Simulation summary

Calculations on the (010) surface of TiW5 (Cmmm) (20.2 Å film) with PBEsol yield a density of states within about 0.2 eV of the Fermi level of 0.589 states/eV per atom. Calculations on a (001)-oriented slab of NiFe (approximately 9 Å in thickness, {10-10}-oriented in the parent hexagonal frame, ruthenium in place of the outermost iron) with r2SCAN yield a net moment of 1.37 μB per atom. Calculations on a neutral P-on-Ga antisite (site 2 of 5) in InGa5PAs5 (Cm) (36-atom cell) with mBJ yield a largest spin moment on one atom of 0.000 μB. Calculations on alpha-NiS(10-10) (P63/mmc) (film thickness 14.9 Å) with PBE yield a density of states within about 0.2 eV of the Fermi level of 0.732 states/eV per atom. Calculations on ordered Pt2Ge0.5Si0.5 (C2/m) with r2SCAN+SOC (remark: doubtful: it includes the strain energy of another functional's geometry) yield an energy of formation of -0.55 eV per atom. Calculations on the (010) surface of Fe3Co (Cmmm) (4.0 Å film) with PBE yield a work function of 3.73 eV. With PBEsol, we obtain for a neutral Mg vacancy in ordered Mg0.25Cd0.25Zn0.5O (Pm) (32-site supercell) a mean outward shift of the defect site's first shell of neighbours of 0.440 Å and a largest shift of a host atom of 0.964 Å. With PBE, we obtain for the (001) surface of CeSi (Pnma) (5.9 Å film) a density of states within about 0.2 eV of the Fermi level of 3.132 states/eV per atom, a spin polarisation near the Fermi level of 70.23 % and a largest spin moment on one atom of 0.985 μB.